YNbSe4 in C2/c, +2% biaxial strain in the (010) plane
functional: r²SCAN
elastic strain energy: 7.706 meV atom⁻¹
avg. in-plane stress (+ = tension): 2.439 GPa

HgPtCl6 in C2/m, -1.5% uniaxial strain along [001]
functional: r2SCAN+D3(BJ)
remark: without LO-TO splitting
highest-frequency Γ mode without LO–TO splitting: 338 cm-1

L21 TiCu<sub>2</sub>Al
functional: PET-OMAD-S (machine-learned potential)
lowest zone-center optical phonon frequency (negative if imaginary): 132.2 cm-1

ordered Ga<sub>0.5</sub>Al<sub>0.5</sub>Te<sub>0.5</sub>S<sub>0.5</sub> in P3m1, trigonal
functional: GAM
theoretical direct band gap: 1.171 eV